DFT results

[r2SCAN-D4/SMD//B3LYP-D4] aqueous cleavage of the Si-O bond of Si(OH)3-OCH3 (a cluster model of deposited SiO2) by OH⁻, associative attack at 1 molar etchant, with 3 more water molecules included explicitly (remark: this method missed its lab check; the change with temperature is unreliable): log10 of the Eyring rate constant per bond (s⁻¹) at 80 °C and 1 M etchant = 5.6
[LC-ωPBE-D3(BJ)/SMD//B3LYP-D4] Sn-O bond-breaking step in wet etching of SnO₂ (modeled by the Sn(OH)₃-OSn(OH)₃ cluster) by liquid water, no further explicit waters, etchant at 1 mol/L, hydrolysis (remark: this method missed its lab check; the change with temperature is unreliable; the metal has fewer neighbors than in many solids, so may react far more easily than its film; the metal may hold too few waters; ωB97M-V's barriers on metals are below measured ones; forms with a further bridge, which can be much lower, were left out): log₁₀(k_TST/s⁻¹) per bond (pure H₂O, 80 °C) = 7.1, log₁₀(k_TST/s⁻¹) per bond (pure H₂O, 160 °C) = 7.9